compound & space group & case & functional & remark & result & experiment \\
\hline
In3Pd2(10-10) surface & No. 164 & 12.0-Å-thick slab & DFT (PBE) & - & work function 4.3 eV & - \\
Zn3HgCdS5 & No. 160 & - & DFT (PBEsol) & - & mean electron mass 0.12 m_e & - \\
GaInO2 & - & sheet & r2SCAN+D3(BJ) & doubtful & electron affinity 6.5 eV & - \\
ZrSi5N8 & I-4 & neutral N interstitial, 28-atom cell & DFT-LDA & - & theoretical widest gap near the Fermi level 1.641 eV; theoretical gap between filled and empty levels 0.047 eV & - \\
lead(II) oxide (PbO) & No. 129 & sheet, 3 ML & r2SCAN+rVV10 & - & electron affinity 2.5 eV & - \\
4H-zinc sulfide & - & - & DFT (PBEsol) & - & theoretical widest gap near the Fermi level 2.116 eV; theoretical gap between filled and empty levels 2.116 eV & band gap = 3.85 eV (4H) \\
low-cristobalite gallium phosphate(110) surface & - & 4.8-Å-thick slab & MACE-MPA-0 (machine-learned potential) & - & surface energy 0.5 J/m2 & - \\
zinc telluride (ZnTe) & No. 216 & (110) slab, 6.6-Å-thick slab & DFT (PBE) & - & surface energy 0.3 J/m2 & surface energy = 0.56 J/m² ((110) face, fracture energy, fracture experiments) \\